DFT results

crystal & system & functional & minimum bond length from adsorbed-species iodine to surface iridium [Å] & I–H bond length in the adsorbate [Å] \\
\hline
HI adsorbate on Ir(111) with an existing adlayer of 1.9 C5H4Me per nm² & A = 1.61 nm² & rev-vdW-DF2 & 2.70 & 1.68 \\